With PET-OMat-S+D3(BJ) (machine-learned potential), we obtain for GaCuBr4 in P2/m, monoclinic an atomic volume of 25 Å³/atom.

Calculations on the (100) surface of GeTiO4 in Cmmm (12.8 Å film) with DFT (LDA) (remark: doubtful: it includes the strain energy of another functional's geometry) yield a γ_surf of 0.8 J/m2.

Calculations on a H-LaBO3(010) slab in P21/m, monoclinic (5.1 Å thick film) with DFT-PBE yield a mean distance to the closest neighbouring atom of 1.566 Å, a film thickness t from the outermost nuclear positions of 4.625 Å and a shortest interatomic contact of 1.346 Å.

With DFT-PBE, we obtain for a neutral cadmium self-interstitial (Cd_i) in Cd2CaAs2 in P-3m1, trigonal (30 atoms per supercell) a largest displacement magnitude among host-lattice atoms of 0.158 Å.

With MACE-MPA-0 (machine-learned potential), we obtain for a MoGeSi(110) slab in I4mm, tetragonal (4.6 Å thick film) a γ_surf of 1.5 J/m2.

With HSE06@PBE, we obtain for Cs substituting for K in K2SnCl6 in P21/c (1 in 8) a theoretical largest energy gap near the Fermi level of 4.152 eV and a theoretical HOMO-LUMO energy gap ΔEHL of 4.152 eV.

With EAM (force field), we obtain for the (11-20) surface of AgAl in P-6m2 (5.8 Å film) a γ_surf of 1.1 J/m2.

In the lab, bulk GaAs0.5Sb0.5 (alloy, F-43m) shows a band gap of 0.81 eV. Calculations on a CuPt-ordered GaAs0.5Sb0.5(11-20) slab in R3m, rhombohedral (4.2 Å thick film) with DFT-PBE yield a theoretical energy gap of 1.3 eV.

Calculations on an Al2CTe(11-20) slab in R3m, rhombohedral (5.4 Å thick film) with DFT (LDA) (remark: doubtful: it includes the strain energy of another functional's geometry) yield a γ_surf of 1.0 J/m2.

Experimentally, bulk Al2O3 (α, R-3c) has a band gap of 8.8 eV (300 K). With PBEsol+D3(BJ), we obtain for an α-Al2O3(0001) slab in R-3c, rhombohedral (4.4 Å thick film) a theoretical energy gap of 3.4 eV.

With PET-MAD-S 1.6+D3(BJ) (machine-learned potential), we obtain for Bi2Sb2S3Se3 in Pm a bulk modulus of 26 GPa.

Experimentally, Sb2Se3 (Pnma) has an electron affinity of 4.15 eV. Calculations on a sheet of Sb2Se3 in Pnma (3 layers) with r2SCAN+rVV10 yield an E_vac − E_CBM of 4.2 eV.

With DFT-r2SCAN, we obtain for a Ti3CN2(001) slab in Immm, orthorhombic (9.0 Å thick film) a work function of 2.9 eV.

Calculations on PdFe2Ru in P4/mmm, tetragonal with DFT-PBEsol (remark: not the ground state) yield an electronic density of states near the Fermi level (within about 0.2 eV) of 1.584 states/eV per atom, an electron spin polarization in an energy window around EF of -26.47 % and a largest local spin magnetic moment μ_spin of 2.789 μ_B.

Calculations on a selenium-for-phosphorus substitution (Se_P) in ordered GaAs0.25P0.25Sb0.5 in Pm, monoclinic (1/4 substitution) with DFT-r2SCAN yield a substitution energy E_sub of 0.4 eV.

With DFT-PBE, we obtain for a neutral N vacancy (site 3 of 8) in Ge3Si3N8 in Pm (28-atom cell) (remark: doubtful) a net spin magnetization integrated over the cell of 0.467 μ_B and a largest local spin magnetic moment μ_spin of 0.082 μ_B.